{"formula": "Ba₂SrTaO₆", "sg": "P2₁/c, no. 14", "xc": "HSEsol", "N(E) within ~0.4 eV of EF [states/eV per atom]": 0.577}
{"formula": "Sc2FeAg", "sg": "P4/mmm", "case": "neutral Ag interstitial, 32-atom cell, from the pure elements", "xc": "OFR2", "remark": "doubtful: it includes the strain energy of another functional's geometry", "defect formation enthalpy ΔHf [eV]": 2.32}